Compound, Symmetry, Case, Method, Remark, Result
Au-Zn compound Au5Zn, P-62m, -, TPSS, -, density of states within about 0.2 eV of the Fermi level 0.279 states/eV per atom
Y4N2STe2, C2/m, +1.6% uniaxial strain along [001], HSE06, -, "calculated smallest direct gap 1.776 eV; energy relative to the unstrained cell 0.852 meV/atom; uniaxial stress, positive in tension 0.780 GPa"
lanthanum ruthenium carbide (LaRuC2), Cmcm, +3% shear strain between [001] and [100], r2SCAN, -, mean distance to the nearest neighbour 1.876 Å; shortest distance from Ru to its first shell of neighbours 2.118 Å; longest distance from Ru to its first shell of neighbours 2.192 Å
TaNbWMo, P4/nmm, -, RPA@r2SCAN, -, energy relative to the F-43m order 5.318 meV/atom
Cu3In2Ag, Amm2, -, r2SCAN+D4, doubtful: it includes the strain energy of another functional's geometry, formation energy 0.06 eV/atom
Zn4SSe2Te, P-4m2, -, PBEsol, without LO-TO splitting, highest zone-center phonon 285 cm-1
Ta-Au compound TaAu3, Pmmn, -, OFR2, -, density of states within about 0.4 eV of the Fermi level 0.387 states/eV per atom
cesium mercury selenide (Cs2HgSe2), C2/m, "+2.4% biaxial strain in the (001) plane, other dimensions held", WC, -, electron effective mass 0.37 m_e
Mn2Cu9Sb, P4/mmm, at 3 GPa, r2SCAN, -, volume 12.9 Å³/atom
barium silver copper fluoride (BaAg2CuF8), I-4, -, LDA, doubtful: it includes the strain energy of another functional's geometry, formation energy -2.09 eV/atom
C17H10FN3O2, P-1, at 4.5 GPa, HSE06+D3(BJ), doubtful: the cell isn't fully relaxed; without LO-TO splitting, highest zone-center phonon 3333 cm-1
silver gold antimonide (Ag2AuSb4), C2/m, -0.5% biaxial strain in the (001) plane, PBEsol, -, "density of states within about 0.2 eV of the Fermi level 0.491 states/eV per atom; energy relative to the unstrained cell 0.342 meV/atom; mean in-plane stress, positive in tension -0.305 GPa"
C2H3P, Cmc21, at 3 GPa, rVV10, without LO-TO splitting, highest zone-center phonon 2952 cm-1
Ca-Au-Zn-Ga compound Ca2Au4Zn3Ga, P-4m2, -3% uniaxial strain along [110], r2SCAN, -, lattice constant a 4.196 Å; lattice constant c 11.28 Å; density 9.487 g/cm³; mean distance to the nearest neighbour 2.685 Å; shortest distance from Zn to its first shell of neighbours 2.522 Å; longest distance from Zn to its first shell of neighbours 2.629 Å
rhenium phosphide (Re3P), I-4, -, HSE06, -, density of states within about 0.4 eV of the Fermi level 0.529 states/eV per atom
barium lanthanum oxide (Ba2La2O5), P21/c, +1.5% biaxial strain in the (001) plane, evGW0@r2SCAN, -, calculated smallest direct gap 5.883 eV
Co-Ni compound CoNi5, Amm2, -, PBEsol+DMFT, -, largest lasting moment of a d shell in the paramagnet 1.163 μB; largest instantaneous moment of a d shell 1.714 μB; mass enhancement of the quasiparticles 2.377
sodium strontium selenide (Na2SrSe2), P-3m1, +2% biaxial strain in the (11-20) plane, HSE06, -, calculated band gap 3.17 eV
GaAlBi2, Pmm2, +3% biaxial strain in the (001) plane, BEEF-vdW, -, volume 35.3 Å³/atom
Ru4IrRh3Co6, Pm, -, r2SCAN, -, calculated band gap 0.00 eV
Y-Pt-Sn compound YPt2Sn, P63/mmc, -, rMS-RPBEl, -, calculated band gap 0.00 eV
lead manganese tungstate, C2/m, -, r2SCAN, -, magnetic moment 0.50 μB/atom
Ti2Si2O7, C2/m, "+2.25% uniaxial strain along [010], other dimensions held", r2SCAN, doubtful: it relaxed to a cell whose proportions differ from the given one's by over 8%, magnetic moment 0.18 μB/atom
Au3PSSe3, Cm, -, LDA+U, -, calculated band gap 0.00 eV